DFT-r2SCAN run on Fe1 Nb3 Rh2 (space group P4/mmm) (remark: doubtful) finished: bulk modulus = 210 GPa
PET-OMat-S (machine-learned potential) run on Mo3 Nb2 W1 (space group Cmmm) finished: bulk modulus = 231 GPa
HSE12 run on ScZr2Al (space group P4/mmm) finished: bulk modulus = 90 GPa
SevenNet-0 (machine-learned potential) run on Au6 Ta1 V1 (space group Cmmm) finished: bulk modulus = 150 GPa
DFT-PBEsol run on ScZrSi2Sb2 (space group P4mm) finished: bulk modulus = 100 GPa
SevenNet-l3i5 (machine-learned potential) run on Ba2 O6 Pb1 Ti1 (space group Amm2) finished: bulk modulus = 90 GPa
DFT-PBEsol run on Cs2Pt3Se4 (space group Fmmm) finished: bulk modulus = 21 GPa
DFT-HSE06 run on La2ScAu (space group P4mm) (remark: doubtful: it relaxed to a cell whose proportions differ from the given one's by over 8%) finished: bulk modulus = 44 GPa
DFT-HSE06 run on H4 O1 Y2 (space group R-3m) finished: bulk modulus = 110 GPa
MACE-MPA-0 (machine-learned potential) run on Ga1 In3 P1 Sb3 (space group Amm2) finished: bulk modulus = 44 GPa
DFT-PBEsol run on Al1 In6 N7 (space group I-4m2) finished: bulk modulus = 143 GPa
DFT-PBEsol run on ZrFe4Au (space group F-43m) (remark: doubtful: two programs disagree under PBEsol) finished: bulk modulus = 179 GPa
DFT-HSE06 run on Al1 Ba2 Ga1 (space group R3m) finished: bulk modulus = 19 GPa
PET-OMat-S (machine-learned potential) run on NiSiP2 (space group P-4m2) finished: bulk modulus = 105 GPa
DFT (LDA) run on MgAs2 (space group I4122) finished: bulk modulus = 44 GPa
DFT-HSE06 run on Bi1 Se2 Ti1 (space group P-6m2) finished: bulk modulus = 60 GPa